{"formula": "cubic BaInIrTi", "sg": "#216", "xc": "r2SCAN", "volume [Å³ per atom]": 21.4}
{"formula": "GdTaO4", "sg": "P2/c", "case": "+1.5% shear strain between [010] and [100]", "xc": "HSE06", "largest spin moment on one atom [μB]": 6.939, "energy relative to the unstrained cell [meV/atom]": 0.645, "shear stress [GPa]": 1.088}
{"formula": "tetragonal La₂MgY", "sg": "#99", "case": "-1.6% (001) biaxial strain", "xc": "PBEsol", "density of states within about 0.2 eV of the Fermi level [states/eV per atom]": 1.260, "mean Fermi velocity [10⁵ m/s]": 2.816, "energy relative to the unstrained cell [meV/atom]": 1.196, "mean in-plane stress, positive in tension [GPa]": -0.453}
{"formula": "hexagonal S₂Zr", "sg": "#186", "case": "+2.4% uniaxial deformation along [0001]", "xc": "r2SCAN+D3(BJ)", "volume [Å³ per atom]": 23.5}
{"formula": "monoclinic Cd₄GeO₈Sn", "sg": "#12", "case": "+1.5% biaxial (010) strain at constant perpendicular cell length", "xc": "HSE06", "remark": "without LO-TO splitting", "top optical phonon [cm⁻¹]": 625}
{"formula": "orthorhombic Cd₃O₅Sr₂", "sg": "#65", "xc": "BEEF-vdW", "density of states within about 0.2 eV of the Fermi level [states/eV per atom]": 0.118}
{"formula": "trigonal Ba₃Cu₂Mg₂P₄", "sg": "#164", "xc": "PBEsol", "bulk modulus [GPa]": 60}
{"formula": "tetragonal GaRhZr₄", "sg": "#97", "xc": "PBEsol", "bulk modulus [GPa]": 130}